BiTeSe3 (space group #1) by r2SCAN+rVV10 => magnetization M 0.00 μ_B/atom
Ag32Sn7OsSe32 (space group #8) by r2SCAN+rVV10 => magnetization M 0.00 μ_B/atom
Y16MnW7O48 (space group #1) by DFT (r2SCAN) (remark: the magnetic order is undecided) => magnetization M 0.01 μ_B/atom
RbCu4S3 (space group #123) by DFT (r2SCAN) => magnetization M 0.00 μ_B/atom
CaPdAl (space group #57) by DFT (r2SCAN) => magnetization M 0.00 μ_B/atom
MnCo6Al5 (space group #65) by DFT (r2SCAN) => magnetization M 0.00 μ_B/atom
Li4Ba3Bi4 (space group #71) by DFT (r2SCAN) => magnetization M 0.00 μ_B/atom
Na3ZrTaSi3O12 (space group #9) by DFT (r2SCAN) => magnetization M 0.00 μ_B/atom
Ho4SiTe3 (space group Cmmm) by r2SCAN+rVV10 (remark: 4f moments left out) => magnetization M 0.00 μ_B/atom
SrMg2(PO4)2 (space group #147) by PBE0 => magnetization M 0.00 μ_B/atom
CuNi3O6 (space group #146) by DFT (r2SCAN) => magnetization M 0.10 μ_B/atom
TlAg23S8F8 (space group #1) by DFT (r2SCAN) => magnetization M 0.00 μ_B/atom
AgCuCdSiS4 (space group #7) by r2SCAN+rVV10 => magnetization M 0.00 μ_B/atom
SmRh3Si2 (space group #191) by DFT (r2SCAN) (remark: 4f moments left out) => magnetization M 0.00 μ_B/atom
ScZr2Te4 (space group C2/m) by r2SCAN+rVV10 => magnetization M 0.00 μ_B/atom
Ba6PtTi5O18 (space group #156) by r2SCAN+rVV10 => magnetization M 0.00 μ_B/atom
Hg2MoO3(SeO3) (space group #57) by DFT (r2SCAN) => magnetization M 0.00 μ_B/atom
Mg2ZnS3 (space group #9) by r2SCAN+rVV10 => magnetization M 0.00 μ_B/atom
Hg7Zn24GeSe32 (space group #8) by hybrid DFT (HSE06) => magnetization M 0.00 μ_B/atom
Zr2IrZn (space group #225) by DFT (r2SCAN) => magnetization M 0.00 μ_B/atom
GdFe2Si2 (space group #139) by DFT (r2SCAN) => magnetization M 2.42 μ_B/atom
YZr2P3 (space group #71) by DFT (r2SCAN) => magnetization M 0.00 μ_B/atom
TlTiTaO5 (space group #62) by hybrid DFT (HSE06) => magnetization M 0.00 μ_B/atom
ZrPd2Cu (space group #59) by DFT (r2SCAN) => magnetization M 0.00 μ_B/atom